Simulation summary

| formula | symmetry | system | theory | result | lab value |
|---|---|---|---|---|---|
| B8 iron(II) oxide | - | - | r2SCAN | calculated band gap 0.0 eV | - |
| GaAl2AsSb2 | Cm | - | PBEsol | incompressibility 58 GPa | - |
| Ni2In-type Mn2Sn | P63/mmc | - | LDA | magnetic moment per atom 1.8 μ_B/atom | saturation moment per atom = 0.9 μB |
| FePtNi | P3m1 | +1% biaxial strain in the (0001) plane | EAM (force field) | average volume per atom 12 Å^3/atom | - |
| ordered InP₀.₂As₀.₈ | No. 119 | under uniaxial strain of +3% in the [110] direction | PET-OMat-S (machine-learned potential) | average volume per atom 29 Å^3/atom | - |
| LaFe4P12 | Im-3 | -0.8% uniaxial strain along [111] | RPBE | electronic density of states near the Fermi level (within about 0.4 eV) 0.305 states/eV per atom | - |
| AlMn₂C₂ | No. 65 | - | r2SCAN | electronic density of states near the Fermi level (within about 0.2 eV) 0.606 states/eV per atom; spin polarization near EF -2.57 %; maximum local spin moment 2.335 μ_B | - |
| K2NiF4-type ZrSr₂O₄ | - | - | HSE06@PBE | calculated band gap 5.1 eV | - |